{"compound": "rorisite (CaFCl)", "system": "+1.2% (001) biaxial strain", "method": "HSE06 hybrid DFT", "calculated smallest direct gap [eV]": 7.285}
{"compound": "Li14P2N6O3", "space_group": "P-3", "system": "-1.2% (0001) biaxial strain", "method": "TPSS", "calculated band gap [eV]": 4.00}